Calculated properties

Calculations on γ-InSe (R3m) doped with Cl on 3.12% of the Se sites (5.3×10²⁰ cm⁻³) (bulk layered crystal, periodic array of neutral dopants, site beside 3 In (in its layer's upper half, along z), at the undoped r2SCAN+rVV10 lattice, no spin-orbit coupling) with TASK on r2SCAN+rVV10 geometries (remark: the same calculation in HSE06 missed its lab check) yield an optical effective mass along c (undoped host with as many electrons in rigid bands) of 0.389 m_e and an optical effective mass perpendicular to c (undoped host with as many electrons in rigid bands) of 0.402 m_e.
Calculations on an O atom (bonded to 1 In and 2 Zn; 3.77 Å from the defect) at an O vacancy holding two H (charge +2; as one H on metal and a hydroxyl; the missing O was bonded to 4 In; nearest metals In at 2.2 Å, In at 2.2 Å, In at 2.5 Å, Zn at 3.0 Å and In at 3.1 Å) in amorphous multicomponent oxide with In, Ga and Zn cations in a mole ratio of 2:1:3 with LAK on r2SCAN geometries (remark: such values missed their lab check; a learned potential made the glass; includes a lasting rearrangement of the glass) yield a quadrupole coupling C_Q of ¹⁷O of 4.35 MHz.
Calculations on a Ga atom (bonded to 4 N at 1.88 to 2.34 Å; 2.0 Å from the defect's centre; 0.9 Å into the GaN from the interface at the N face (000-1) of GaN) at interstitial H (charge +1; 2.8 Å into the GaN from the interface at the N face (000-1) of GaN) in a stack of pseudomorphic Al0.25Ga0.75N/GaN(0001) with HSE06 ΔSCF (remark: atoms' shifts narrowly missed their lab check; one small model of the interface; the alloy is an ordered stand-in) yield a core-level Ga 2p binding-energy shift (relative to the mean line inside the GaN without the defect) of 1.11 eV.
With PBEsol, we obtain for an ordered alloy with boron at a site fraction x = 1/8 on the indium sublattice of indium(III) phosphide (F-43m) (neutral In7BP8 cell of symmetry F-43m, in tension along [111], other stresses relaxed) (remark: the structure may change to another form before the highest stress) a true tensile stress (at 21.9% tensile strain) of 10.7 GPa and a true tensile stress (at 24.4% tensile strain) of 10.4 GPa.
Calculations on interstitial H next to interstitial H in CuAu-I ordered InGaAs2 (P-4m2) (In and Ga in alternate (001) planes (the real alloy is mostly random), charge 0, Cs symmetry, local vibrational mode: the 3rd highest of 4, mainly a rattling of the whole H2 molecule) with PBEsol at r2SCAN's lattice yield a harmonic wavenumber (64-site cell, one k-point) of 623 cm-1.
Calculations on Ta_i in gallium(III) nitride (net spin 1 μB at charge +2 and 0 μB at charge +1, in a metastable form at charge +2) with HISS (remark: the same atoms are lower as another defect; such values missed their lab check) yield an emission width at 0 K (electron capture at charge +2) of 0.33 eV and an emission width at 0 K (hole capture at charge +1) of 0.29 eV.
With rev-vdW-DF2, we obtain for CH3 adsorbed on Si-terminated PtSi(011) (axes b < a < c) precovered with 3.8 CH3 per nm² (1.58 nm² cell) a net Bader charge on the adsorbate of -0.64 e, a work function change on adsorption of -0.11 eV and a highest harmonic wavenumber of the adsorbate of 3023 cm-1.
With r2SCAN+rVV10, we obtain for the etch step *TiF + *O + HF(g) + HF(g) → *TiF-F + *O-H + HF(g) (HF splitting its H-F bond over TiF and O, with a second HF as the proton's relay) on fluorinated anatase TiO2(001), with 4.7 terminal F per nm² (1.28 nm² cell) (remark: the saddle covers only a later part of the step) a zero-point correction to the activation barrier (from the adsorbed state) of 0.04 eV and a zero-point correction to the transition-state energy (relative to the separated reactants) of 0.15 eV.
With rev-vdW-DF2, we obtain for adsorbed Rh(C2H4)2(acac) on the rhodium (100) surface (acac: acetylacetonate) (remark: this method missed its lab check) an adsorption energy (negative if bound) of -3.04 eV and a formation energy (against Rh(s), CH4(g), H2O(g) and H2(g)) of 7.04 eV.
With HSE06, we obtain for the La_Zr-Y_Zr associate in ordered Hf0.5Zr0.5O2 (Pc) (polar orthorhombic phase, Hf and Zr in alternate (001) planes, charge -1, spin 1/2, about C1 symmetry, nucleus: Zr with 7 O at 2.05 to 2.21 Å, 3.11 Å from the atom with the most spin) (remark: this charge is never the stable one) a quadrupole coupling eQVzz/h of ⁹¹Zr of 12.4 MHz, a field-gradient asymmetry η of 0.88, a net spin on the atom (in its Voronoi cell) of -0.006 electrons, a net s spin on the atom (in its PAW sphere) of -0.001 electrons and a net d spin on the atom (in its PAW sphere) of -0.004 electrons.
With HSE06, we obtain for the Nb_Hf-Zr_Hf associate in monoclinic hafnium dioxide (charge 0, spin 1/2, about C1 symmetry, nucleus: O with 1 Nb at 2.04 Å, 1 Zr at 2.04 Å and 1 Hf at 2.14 Å, 2.04 Å from the atom with the most spin) a principal ¹⁷O hyperfine value (smallest in size) of -4.58 MHz, a principal ¹⁷O hyperfine value (middle in size) of 6.57 MHz, a principal ¹⁷O hyperfine value (largest in size) of 7.23 MHz and a core-polarization part of the isotropic ¹⁷O hyperfine coupling of 1.23 MHz.
With HSE06, we obtain for Sc_Si in sinoite (disilicon dinitride oxide) (in its lowest form at each charge) (remark: the supercell may bias an open shell's anisotropy; not checked against measurements) a change in formation energy at a hydrostatic volume change of -1.5% (charge 0) of 156 meV, a change in formation energy at a hydrostatic volume change of +1.5% (charge 0) of -177 meV, a change in formation energy at -2% biaxial strain in the (001) plane (charge 0) of 303 meV, a change in formation energy at +2% biaxial strain in the (001) plane (charge 0) of -491 meV, a change in formation energy at -1% strain under uniaxial stress along [100] (charge 0) of 120 meV and a change in formation energy at +1% strain under uniaxial stress along [100] (charge 0) of -133 meV.
With transition-state theory on r2SCAN+rVV10, we obtain for a single ruthenium adatom on one pseudomorphic layer of Ru on Ta(110) (remark: not checked against measurements; the adatom is partly embedded, or the surface buckles under it; the slab's magnetism may be an artefact; the clean slab's structure differs between functionals; the added element's arrangement is assumed; the prefactor is assumed, and may be tenfold off) a rate per path of exchange with a surface atom (25 °C) of 20000 s⁻¹, a rate per path of exchange with a surface atom (100 °C) of 1.3e+06 s⁻¹, a rate per path of exchange with a surface atom (250 °C) of 1.6e+08 s⁻¹ and a rate per path of exchange with a surface atom (400 °C) of 2.4e+09 s⁻¹.
With r2SCAN on r2SCAN+rVV10 geometries, we obtain for a C atom (bonded to 3 C) of intact adsorbed Pt(MeCp)Me3 on TaN(100) (cubic, clean, distorted) (coverage 0.65 per nm²) (remark: the thin slab distorts; the surface is metastable, as it has a lower form; partly dissociated, with a bond stretched by over 18%) a Bader charge of C (ground state) of -0.07 e, a Bader charge of C (with the core hole, counting its charge) of -1.21 e and an adsorbate's gain of Bader electrons with the core hole (which overstates the charge transfer) of 0.64.
Calculations on an O atom (bonded to 3 In; 2.82 Å from the defect) at an O vacancy (charge +2; the missing O was bonded to 4 In; nearest metals In at 2.4 Å, In at 2.4 Å, In at 2.5 Å, In at 2.6 Å and Zn at 3.7 Å) in amorphous InZnO_x (In/Zn = 5/1) with HSE06 on r2SCAN geometries (remark: such values missed their lab check; a learned potential made the glass) yield a quadrupole coupling C_Q of ¹⁷O of 4.57 MHz.
Calculations on a gain peak (mostly the Si-H stretch of SiH bonded to Ge and two Si) in the infrared difference spectrum (after less before, reacting groups only, field normal to the surface, 20 cm-1 line width) of the step B2H6(g) → BH3* + BH3(g) (at two bonded surface atoms (bare Ge and bare Ge)) on (110)-oriented silicon with hydrogen surface termination outside the reaction site (1.3 nm² cell) with r2SCAN+rVV10 (remark: the product may have lower forms) yield a harmonic wavenumber of 2153 cm-1.
With HSE06, we obtain for Ga on Si's site next to interstitial Cu in alpha-quartz SiO2 (P3221) (charge +1, spin 1/2, about C1 symmetry, nucleus: O with 1 Si at 1.64 Å, 1 Ga at 1.90 Å and 1 Cu at 1.97 Å, 1.97 Å from the atom with the most spin) a net p spin on the atom (in its PAW sphere) of 0.065 electrons.
With r2SCAN, we obtain for an In atom (bonded to 6 O at 2.08 to 2.59 Å) in amorphous In-Ga-Zn oxide (In:Ga:Zn = 3:1:1) (defect-free, quenched sample 8) (remark: such values missed their lab check, which had only other elements; a learned potential made the glass) a quadrupole coupling C_Q of ¹¹⁵In of 213 MHz and a field-gradient asymmetry η of 0.45.
With RPBE//rev-vdW-DF2, we obtain for Al(N(CH3)2)2(a) + ZrBr4(a) → Al(N(CH3)2)2Br(a) + ZrBr3(a) on Al-terminated D023-ZrAl3 (110) (remark: this method puts whole depositions too far uphill) a reaction energy (each species adsorbed separately) of 0.38 eV.
Calculations on the transition state of the gas-phase ligand exchange SiHCl3 + Si(CH3)3(N(CH3)2) → SiCl3N(CH3)2 + SiH(CH3)3 (singlet path) with ωB97X-D3(BJ) yield a Si-H distance (breaking bond) of 1.68 Å, a Si-H Mayer bond order (breaking bond) of 0.43, a Si-N distance (breaking bond) of 2.19 Å, a Si-N Mayer bond order (breaking bond) of 0.41, a Si-N distance (forming bond) of 1.80 Å and a Si-N Mayer bond order (forming bond) of 0.92.
With rev-vdW-DF2, we obtain for pyridine adsorbed on TiN(111), with a full layer of F in the places of the next N (coverage 1.08 per nm², intact) (remark: not checked against measurements; an idealized termination) an adsorption energy (negative if bound) of -0.36 eV.
With RPBE, we obtain for Zn_3 on clean NiSi(010) (space group Pnma, b shortest) (lowest form found, including any reaction with the surface) (remark: the same calculation in r2SCAN+rVV10 missed its lab check; may include a change of the surface itself; it reacts with the surface, and a lower structure may well be missing; the thin slab distorts; the surface is metastable, as it has a lower form) a binding energy per atom against isolated adatoms (positive if bound) of -0.06 eV, an energy per atom relative to the bulk metal of -0.37 eV and a binding energy per atom against free atoms (positive if bound) of 1.11 eV.
With r2SCAN with half a core hole, we obtain for an O atom (of a hydroxyl; neighbours Zn at 2.02 Å (which has 4 O), Zn at 2.13 Å (5 O), In at 2.24 Å (6 O); H at 0.982 Å; 0.98 Å from the defect) at interstitial H (charge +1; as a hydroxyl; nearest metals Zn at 2.3 Å, In at 2.6 Å, In at 2.6 Å, Zn at 2.6 Å and In at 2.9 Å) in amorphous InZnO_x (In/Zn = 2/1) (remark: such values missed their lab check; a learned potential made the glass) a shift of the onset of the O K-edge absorption (relative to the same atom without the defect) of 2.59 eV and a shift of the centroid of the O K-edge absorption (relative to the same atom without the defect) of 1.48 eV.
With rev-vdW-DF2, we obtain for the reaction NiH(tmeda)Cl* → Ni(tmeda)Cl* + H* on Ni(111) (tmeda: tetramethylethylenediamine) (remark: this method missed its lab check) an activation barrier from the adsorbed reactant of 0.29 eV.